{"formula": "oxygen on a monolayer of Pt on Cu on Pt(111) at -1% strain", "xc": "the mean of r2SCAN and BEEF-vdW", "energy of adsorption of oxygen at 1/4 ML surface coverage [eV]": -0.68, "adsorption energy of oxygen on increasing the coverage from 1/4 to 1/2 ML [eV]": -0.104, "swap energy of the two topmost layers of the oxygen-covered surface [eV per atom]": -0.14}
{"formula": "chemisorbed oxygen on Nb(110)", "xc": "r2SCAN (VASP, four layers)", "energy of adsorption of oxygen at 1/4 ML surface coverage [eV]": -4.99, "adsorption energy of oxygen on increasing the coverage from 1/4 to 1/2 ML [eV]": -4.79, "adsorption energy E_ads of the O added between 1/2 and 1 ML [eV]": -4.04, "change in work function at a coverage of 1/4 monolayer [eV]": -0.17, "ω_⊥ of adsorbed O at θ = 1/4 ML [cm⁻¹]": 476}
{"formula": "oxygen adsorbed on a single atomic layer of palladium on ruthenium (0001) subjected to +3% strain", "xc": "PET-MAD (a learned potential)", "energy of adsorption of oxygen at 1/4 ML surface coverage [eV]": -1.91, "adsorption energy of oxygen on increasing the coverage from 1/4 to 1/2 ML [eV]": -1.28, "adsorption energy E_ads of the O added between 1/2 and 1 ML [eV]": -0.114, "ω_⊥ of adsorbed O at θ = 1/4 ML [cm⁻¹]": 436}
{"formula": "O/Rh/Rh/Ru(0001)", "xc": "the mean of r2SCAN and BEEF-vdW", "energy of adsorption of oxygen at 1/4 ML surface coverage [eV]": -2.11, "adsorption energy of oxygen on increasing the coverage from 1/4 to 1/2 ML [eV]": -1.36, "adsorption energy E_ads of the O added between 1/2 and 1 ML [eV]": -0.674, "change in work function at a coverage of 1/4 monolayer [eV]": 0.43, "ω_⊥ of adsorbed O at θ = 1/4 ML [cm⁻¹]": 483, "swap energy of the two topmost layers of the oxygen-covered surface [eV per atom]": 0.00}
{"formula": "O/Y(0001) at +6.5% strain", "xc": "PET-MAD (a learned potential)", "energy of adsorption of oxygen at 1/4 ML surface coverage [eV]": -7.56, "adsorption energy of oxygen on increasing the coverage from 1/4 to 1/2 ML [eV]": -7.39, "adsorption energy E_ads of the O added between 1/2 and 1 ML [eV]": -7.20, "ω_⊥ of adsorbed O at θ = 1/4 ML [cm⁻¹]": 199}
{"formula": "O/Mo(110) at -4% strain", "xc": "PET-MAD (a learned potential)", "energy of adsorption of oxygen at 1/4 ML surface coverage [eV]": -4.92, "adsorption energy of oxygen on increasing the coverage from 1/4 to 1/2 ML [eV]": -4.59, "adsorption energy E_ads of the O added between 1/2 and 1 ML [eV]": -3.96, "ω_⊥ of adsorbed O at θ = 1/4 ML [cm⁻¹]": 502}
{"formula": "atomic oxygen on the Ir monolayer supported on V/Pd(111) at a strain of +2.5%", "xc": "PET-MAD (a learned potential)", "energy of adsorption of oxygen at 1/4 ML surface coverage [eV]": -2.20, "adsorption energy of oxygen on increasing the coverage from 1/4 to 1/2 ML [eV]": -1.96, "adsorption energy E_ads of the O added between 1/2 and 1 ML [eV]": -0.91, "ω_⊥ of adsorbed O at θ = 1/4 ML [cm⁻¹]": 455}
{"formula": "O/Pt(111) at -3% strain", "xc": "BEEF-vdW (Quantum ESPRESSO)", "energy of adsorption of oxygen at 1/4 ML surface coverage [eV]": -0.743, "adsorption energy of oxygen on increasing the coverage from 1/4 to 1/2 ML [eV]": -0.0526, "change in work function at a coverage of 1/4 monolayer [eV]": 0.19, "ω_⊥ of adsorbed O at θ = 1/4 ML [cm⁻¹]": 467}
{"formula": "oxygen on +3.8%-strained Re_ML/Ir/Cu(111)", "xc": "r2SCAN (our DFT code)", "energy of adsorption of oxygen at 1/4 ML surface coverage [eV]": -3.35, "adsorption energy of oxygen on increasing the coverage from 1/4 to 1/2 ML [eV]": -3.27, "adsorption energy E_ads of the O added between 1/2 and 1 ML [eV]": -2.99, "ω_⊥ of adsorbed O at θ = 1/4 ML [cm⁻¹]": 570}
{"formula": "O adsorbed on monolayer Pt on Ir(111)", "xc": "r2SCAN (VASP, free layers: 2, k points: 12, layers: 4)", "energy of adsorption of oxygen at 1/4 ML surface coverage [eV]": -0.726, "adsorption energy of oxygen on increasing the coverage from 1/4 to 1/2 ML [eV]": -0.178, "adsorption energy E_ads of the O added between 1/2 and 1 ML [eV]": 0.982, "change in work function at a coverage of 1/4 monolayer [eV]": 0.36}
{"formula": "chemisorbed oxygen on Zr(0001)", "xc": "r2SCAN (VASP, free layers: 2, k points: 12, layers: 4)", "energy of adsorption of oxygen at 1/4 ML surface coverage [eV]": -6.30, "adsorption energy of oxygen on increasing the coverage from 1/4 to 1/2 ML [eV]": -6.13, "adsorption energy E_ads of the O added between 1/2 and 1 ML [eV]": -5.44, "change in work function at a coverage of 1/4 monolayer [eV]": -0.23, "ω_⊥ of adsorbed O at θ = 1/4 ML [cm⁻¹]": 435}
{"formula": "oxygen on Hf(0001)", "xc": "HSE06 (our DFT code)", "energy of adsorption of oxygen at 1/4 ML surface coverage [eV]": -6.38, "adsorption energy of oxygen on increasing the coverage from 1/4 to 1/2 ML [eV]": -6.19, "adsorption energy E_ads of the O added between 1/2 and 1 ML [eV]": -5.43, "change in work function at a coverage of 1/4 monolayer [eV]": -0.29}